First-principles data

ordered Mg0.5Hg0.5S0.75Se0.25 (R3m, no. 160), (11-20) plane strained biaxially by -3% by HSE06 => lowest optical phonon at the zone centre (negative if imaginary) 21.15 cm⁻¹
ordered CdSe0.25Te0.75 (Pm, no. 6), (001) plane strained biaxially by -1.5% by r²SCAN => lowest optical phonon at the zone centre (negative if imaginary) 26.04 cm⁻¹